First-principles data

zinc-blende ZnSe (No. 216), lithium–chlorine complex (LiZn–ClSe), charge 0, atom: Li with 1 Cl at 2.46 Å and 3 Se at 2.48 Å, part of the defect; r2SCAN ΔSCF (remark: such values missed their lab check, which had only other elements); Li 1s binding energy minus that of lithium substituting for zinc in charge state -1: 1.02 eV; initial-state contribution to the Li 1s core-level shift relative to substitutional Li on the Zn site in charge state -1: 0.82 eV; final-state contribution to the Li 1s core-level shift relative to Li on the Zn site in charge state -1: 0.20 eV
clean Si(111)-(2×2) adatom reconstruction, reaction B(CH3)3(g) → B(CH3)2* + CH3* (dissociative adsorption; B(CH3)2 goes to the Si rest atom and CH3 to the Si adatom) at an adatom and the nearest rest atom (bare Si and bare Si), 1.54 nm² supercell; RPBE//r2SCAN+rVV10 (remark: not checked against measurements); E_ads of the unreacted molecule (negative = bound): 0.18 eV; reaction energy from separated reactants to product: -0.93 eV